Calculated properties

When a missing Al atom adjacent to S incorporated on the N sublattice in wurtzite aluminum nitride (charge -1, spin 1/2, about C1 symmetry, nucleus: Al with 4 N at 1.87 to 1.89 Å, 1.89 Å from the atom with the most spin) is calculated with PBEsol on HSE06 geometries (remark: the isotropic part lacks core polarization), the ²⁷Al isotropic hyperfine coupling constant is -20.0 MHz and the axial part b of the aluminum-27 hyperfine interaction (A∥ = A_iso + 2b) is 1.00 MHz.
When In diffusing by the vacancy mechanism in HfC (hafnium carbide) in Fm-3m (Hf-site substitutional–vacancy pair, vacancy also on the Hf site) is calculated with optB86b-vdW on r2SCAN geometries (remark: the same calculation in r2SCAN missed its lab check; a lower resting form isn't counted; a lower path may be missing), the diffusion activation energy at constant vacancy concentration is 3.28 eV.